Calculations on an O atom (bonded to 1 In, 1 Ga and 1 Zn; to 2 In and 1 Ga without the defect; 2.46 Å from the defect) at an O vacancy holding one H (charge -1; as H on metal; the missing O was bonded to 2 In, 1 Ga and 1 Zn; nearest metals Ga at 1.8 Å, Zn at 1.9 Å, In at 2.3 Å, In at 3.5 Å and In at 3.6 Å) in amorphous InGaZnO4 (cooled at 270 K/ps) with HSE06 on r2SCAN geometries (remark: such values missed their lab check; a learned potential made the glass; metals trap two of the electrons, and in HSE06 such forms are almost never as stable as charge +1; includes a lasting rearrangement of the glass) yield a NQCC C_Q for ¹⁷O of 3.94 MHz.